Simulation summary

Y8Sb3PTe4 (R-3m), neutral V(Te) (site 1 of 2), 32-atom simulation cell, with respect to the elemental phases by r²SCAN => formation energy 4.2 eV
Ti6CuZn intermetallic (P4/mmm), neutral Ti(Cu), 32-atom simulation cell, with respect to the elemental phases by LDA (remark: doubtful: it includes the strain energy of another functional's geometry) => formation energy 0.1 eV
titanium tantalum niobium carbide Ti3Ta4NbC4 (P3m1), neutral Ta(i), 48-atom simulation cell, with respect to the elemental phases by HSE (remark: doubtful: it includes the strain energy of another functional's geometry) => formation energy 4.4 eV
In4N2PAs (P3m1), neutral N(P), 32-atom simulation cell, with respect to the elemental phases by LDA => formation energy -0.1 eV